First-principles data

crystal & space group & method & result \\
\hline
CuSSbSi & No. 160 & r²SCAN & single-crystal elastic constant C13 32.38 GPa; single-crystal elastic constant C33 149.4 GPa; single-crystal elastic constant C44 29.69 GPa; isotropic Poisson ratio (VRH) 0.268; longitudinal wave velocity of the polycrystalline aggregate 5.089 km/s; transverse acoustic velocity vT in polycrystalline form 2.864 km/s \\
Pt2Ta5V & No. 115 & GGA-PBEsol & single-crystal elastic constant C13 130.1 GPa; single-crystal elastic constant C33 457.1 GPa; single-crystal elastic constant C44 82.76 GPa; max. atomic spin moment ms 0.419 μB; isotropic Poisson ratio (VRH) 0.308; longitudinal wave velocity of the polycrystalline aggregate 4.725 km/s \\
H6LaRh & No. 166 & SG4 & single-crystal elastic constant C13 39.32 GPa; single-crystal elastic constant C33 109.6 GPa; single-crystal elastic constant C44 46.28 GPa; isotropic Poisson ratio (VRH) 0.221; longitudinal wave velocity of the polycrystalline aggregate 4.842 km/s; transverse acoustic velocity vT in polycrystalline form 2.898 km/s \\
HfNbSn & No. 107 & GGA-PBEsol & single-crystal elastic constant C13 93.44 GPa; single-crystal elastic constant C33 250.2 GPa; single-crystal elastic constant C44 87.17 GPa; polarization-averaged intraband plasma energy 3.134 eV; ab-plane unscreened plasma frequency 2.849 eV; c-axis Drude plasma frequency 3.637 eV \\